First-principles data

Within r2SCAN+rVV10, WTa3SeS7 in R3m, #160 is found to have an elastic stiffness constant C11 of 209 GPa, an elastic stiffness constant C12 of 65.0 GPa, an elastic stiffness constant C13 of 9.1 GPa, an elastic stiffness constant C33 of 49.9 GPa, an elastic stiffness constant C44 of 13.2 GPa and an elastic stiffness constant C14 of 3.2 GPa.

Hg3NaRb4F12 in Im-3m, #229 was studied in r²SCAN, where its elastic stiffness constant C11 equals 77.5 GPa, its elastic stiffness constant C12 equals 32.7 GPa and its elastic stiffness constant C44 equals 12.4 GPa.

C8H8Br2 in P2_1/c, #14 was studied in r2SCAN+rVV10, where its elastic stiffness constant C44 equals 15.8 GPa, its elastic stiffness constant C55 equals 6.6 GPa, its elastic stiffness constant C66 equals 8.8 GPa, its elastic stiffness constant C15 equals 2.7 GPa, its elastic stiffness constant C25 equals -2.0 GPa and its elastic stiffness constant C35 equals -1.2 GPa.

Within r2SCAN+U, V4BaO8 in C2/m, #12 is found to have an elastic stiffness constant C11 of 194 GPa, an elastic stiffness constant C12 of 69.2 GPa, an elastic stiffness constant C13 of 29.9 GPa, an elastic stiffness constant C22 of 163 GPa, an elastic stiffness constant C23 of 28.8 GPa and an elastic stiffness constant C33 of 124 GPa.

Within r²SCAN, Al2Pd7Ca3 in R-3m, #166 is found to have an elastic stiffness constant C11 of 166 GPa, an elastic stiffness constant C12 of 71.5 GPa, an elastic stiffness constant C13 of 68.2 GPa, an elastic stiffness constant C33 of 182 GPa, an elastic stiffness constant C44 of 34.8 GPa and an elastic stiffness constant C14 of 10.1 GPa.

lime (CaO) was studied in r²SCAN, where its elastic stiffness constant C11 equals 232 GPa, its elastic stiffness constant C12 equals 59.6 GPa and its elastic stiffness constant C44 equals 79.4 GPa. As measured, it has a C11 of 224 GPa (cubic), a C12 of 60 GPa (lime, single crystal, 298 K) and a C44 of 80.03 GPa (lime, single crystal, 298 K).

Within r²SCAN, AlZnDy in P6_3/mmc, #194 is found to have an elastic stiffness constant C11 of 175 GPa, an elastic stiffness constant C12 of 39.1 GPa, an elastic stiffness constant C13 of 47.7 GPa, an elastic stiffness constant C33 of 97.4 GPa and an elastic stiffness constant C44 of 69.8 GPa.

Ga2Ca5Sb in I4/mcm, #140 was studied in r²SCAN, where its elastic stiffness constant C11 equals 69.0 GPa, its elastic stiffness constant C12 equals 20.9 GPa, its elastic stiffness constant C13 equals 24.2 GPa, its elastic stiffness constant C33 equals 45.4 GPa, its elastic stiffness constant C44 equals 28.1 GPa and its elastic stiffness constant C66 equals 33.1 GPa.